Compound, Space group, System, Method, Remark, Result
a-In–Ga–Zn–O with cation ratio In:Ga:Zn = 1:4:1, -, "Ga atom (with a share of the trapped electrons; neighbours O at 1.88, 1.90 and 1.91 Å; nearest metal Ga at 2.44 Å; 2.62 Å from the defect) at an O vacancy holding one H (charge -1; as H on metal; the missing O was bonded to 1 In, 2 Ga and 1 Zn; nearest metals Ga at 1.7 Å, Zn at 2.1 Å, In at 2.3 Å, Ga at 2.6 Å and Ga at 3.4 Å)", DFT (r2SCAN), "a learned potential made the glass; metals trap two of the electrons, and in HSE06 such forms are almost never as stable as charge +1; includes a lasting rearrangement of the glass", change in s-orbital occupation in the atomic sphere relative to the same atom in the defect-free structure 0.17
the gas-phase ligand exchange ScCp2Cl + Al(CH3)3 → Sc(CH3)CpCl + Al(CH3)2Cp, -, -, ωB97X-D3(BJ), -, Sc-C bond length in the first product (bond formed by the reaction) 2.18 angstrom; Mayer bond order of the new Sc-C bond in the first product 1.04; charge on Sc in the first product from Hirshfeld population analysis 0.58 e; d(Al–C) of the new bond in the second product 2.26 angstrom; Mayer bond index for the Al-C bond formed in the second product 1.88; Hirshfeld partial charge q(Al) in the second product 0.50 e
bare anatase TiO2(101), -, "Xe atom (no bond to the surface) of reacted XeF2 (split into Xe (with no bond to the surface) and 2 × F (on Ti)), coverage 0.86 per nm²", HSE06 ΔSCF on r²SCAN+rVV10 geometries, "its lab check passed, but had no case like this; other products may be lower", "EB(Xe 3d5/2) (adsorbate-free surface E_vac = 0, calibrated to one experimental line) 674.77 eV"
"AlN:Li,Hf (2.08 and 4.17 cat%, respectively), layered hexagonal structure with the layers fixed flat", -, "σ = 0, single SQS configuration, Al45Hf2LiN48", DFT-LDA, not checked against measurements, total energy relative to the wurtzite structure 138.6 meV per formula unit
otherwise clean Si(001)-2×1 under +1.5% in-plane strain, -, "reaction SiH2Cl* → SiH2* + Cl* (decomposition of an adsorbed fragment; the group's Cl moves to a surface Si atom that is three or more bonds from its site, and its Si atom bonds to a surface Si atom that is two bonds from its site) at the two atoms of one dimer (Si-SiH2Cl and Si-Cl), surface supercell of 2.44 nm²", HSE06-D3(BJ)//r²SCAN+rVV10, "r2SCAN+rVV10 missed its lab check on barriers; a state with two lone dangling bonds may have a lower, spin-polarized form; the reference surface relaxed to a lower form", barrier height 0.69 eV; activation energy of the reverse reaction 1.18 eV
carbon (C), "Fd-3m, #227", "substitutional molybdenum atom (Mo_C), charge -1, spin 1/2, about D2d symmetry, nucleus: C with 3 C at 1.50 Å and 1 Mo at 1.86 Å, 1.86 Å from the atom with the most spin, mean of 4 alike", hybrid DFT (HSE06), -, isotropic ¹³C hyperfine coupling constant -13.8 MHz; dipolar ¹³C hyperfine coupling constant T (A∥ = a_iso + 2T) 0.65 MHz; atomic spin population (Voronoi partitioning) 0.019 electrons; s-orbital spin population in the atom's PAW sphere -0.002 electrons; net p-electron spin within the atom's projector augmented-wave sphere -0.012 electrons
ruthenium monosilicide (RuSi), "Pm-3m, #221", "tungsten-on-ruthenium substitution (W_Ru), Δμi ≤ 0 and vacancy E_f ≥ 0 as the only bounds on the rich limits, no limits from other compounds", optB86b-vdW on r²SCAN geometries, not checked against measurements; may not be converged with the cell's size, "solution energy of W under Ru-rich conditions, relative to bulk W 0.78 eV; solution energy of W under Si-rich conditions, relative to bulk W 0.17 eV"
corundum (aluminum oxide), -, "complex of a magnesium-on-aluminum substitution and a carbon-on-oxygen substitution (Mg_Al–C_O), charge 0, spin 1/2, about C1 symmetry, nucleus: O with 4 Al at 1.83 to 1.98 Å, 2.5 Å from the atom with the most spin", DD-PBE0 on HSE06 geometries, -, "a_iso(¹⁷O) -24.7 MHz; axial component of the ¹⁷O hyperfine tensor, (A∥ − A_iso)/2 -9.47 MHz; CQ(¹⁷O) 2.66 MHz; atomic spin population (Voronoi partitioning) 0.054 electrons"